crystal	symmetry	system	theory	remark	result
Sc2AlGaN4	Pm	1:1 superlattice	GGA-PBEsol	-	extinction coefficient at 193 nm 1.904; long-wavelength refractive index (mean over directions) 2.491
TaRhCoCd	I-4m2	-	GGA-PBEsol	doubtful	extinction coefficient at 193 nm 2.017